DFT results

Crystal & Symmetry & Case & Functional & Calculated widest gap near the Fermi level [eV] & Calculated gap between filled and empty levels [eV] \\
\hline
Zn2BiSbO6 & R-3 & point defect Se(O), 1 in 18 & HSE12 & 4.126 & 4.126 \\